First-principles data

Compound	Space group	Case	Theory	Volume [Å³/atom]
LiCoH3	Pm-3m	no spin	r2SCAN	6
monoclinic Cu3Ca2O6	C2/m	-	PBEsol	13
NaHg4F5	Pmn21	-	r2SCAN	17
NaBiMn2O6	Ima2	-	PBE	12